Calculated properties

Within r2SCAN meta-GGA, NbVCo (Amm2) is found to have a ratio of the second-greatest to the greatest of the three principal plasma energies of 0.99, a share of sunlight that a flat surface absorbs of 36 %, a transmittance of daylight through a film 200 nm thick of 0.00 %, a plasmonic quality −ε1/ε2 at 555 nm of 0.06, a reflectance at 555 nm of 61 % and a contrast of the reflectance between polarisations at 555 nm of 2 points.